DFT results

Crystal; Symmetry; System; Theory; Remark; E_surf [J m-2]
monoclinic NiAuZn3(010); P21/m, #11; 5.5 Å slab; PET-OMat-S (machine-learned potential); -; 1.15
rhombohedral LaYAsSb(11-20); R3m, #160; 4.3 Å slab; PET-OMat-S (machine-learned potential); -; 0.83
tetragonal CuAl5(101); P4/mmm, #123; 13.6 Å slab; DFT-r2SCAN; -; 1.11
TiWB2; Pmc21; (010) surface, 4.5 Å film; DFT-r2SCAN; -; 4.00
MgZrRh; P4/nmm; (100) surface, 9.7 Å film; DFT (LDA); doubtful: it includes the strain energy of another functional's geometry; 2.17
Cu3Sn; Pm-3m; (111) surface, 11.0 Å film; MS-B86bl; doubtful: it includes the strain energy of another functional's geometry; 0.76
tetragonal NbNi(110); P4/mmm, #123; 9.6 Å slab; DFT-r2SCAN; -; 2.38
monoclinic Sc3PTe(010); P21/m, #11; 3.9 Å slab; DFT (LDA); doubtful: it includes the strain energy of another functional's geometry; 1.30
Y3CuO6; P-1; (110) surface, 11.5 Å film; PBEsol+U; doubtful: it includes the strain energy of another functional's geometry; 1.21
tetragonal AgCd2AlS4(100); I-42m, #121; 5.7 Å slab; DFT-r2SCAN; -; 0.71
trigonal Ti3Co2Cu(10-10); P-3m1, #164; 3.6 Å slab; BEEF-vdW; doubtful: it includes the strain energy of another functional's geometry; 2.11
tetragonal In4AlAs5(100); I-4, #82; 4.7 Å slab; r2SCAN+rVV10; -; 1.14
orthorhombic Cd3Se2Te(010); Fdd2, #43; 19.8 Å slab; DFT-PBEsol; -; 0.29
beta-strontium cyanamide(11-20); -; 3.9 Å slab; CHGNet 0.3.0 (machine-learned potential); -; 0.36
tetragonal RhAl8(100); I4/mmm, #139; 12.6 Å slab; r2SCAN+SOC; -; 1.10
orthorhombic Y2Co2Zn(100); Immm, #71; 6.1 Å slab; DFT-PBEsol; -; 1.60
monoclinic NiAu2Sn4(001); C2/m, #12; 5.8 Å slab; r2SCAN+rVV10; -; 0.97
monoclinic CuMnBiSe3(010); P21/m, #11; 7.8 Å slab; DFT-PBEsol; not the ground state; 0.31
orthorhombic copper germanium sulfide (Cu2GeS3); Imm2, #44; (010) surface, 11.0 Å slab; DFT-HSE06; doubtful: it includes the strain energy of another functional's geometry; 0.27
hexagonal TaPd3(0001); P63/mmc, #194; 11.5 Å slab; GAM; doubtful: it includes the strain energy of another functional's geometry; 1.67
Co2Al5; R-3m; (11-20) surface, 6.9 Å film; MACE-MPA-0 (machine-learned potential); -; 1.40
Ti3MoC4; I4/mmm; (100) surface, 10.7 Å film; DFT-r2SCAN; -; 1.56
monoclinic Ba2N2F(010); C2/c, #15; 4.1 Å slab; r2SCAN+SOC; doubtful: it includes the strain energy of another functional's geometry; 0.66
monoclinic AgCu9(010); C2/m, #12; 7.2 Å slab; HISS; doubtful: it includes the strain energy of another functional's geometry; 1.32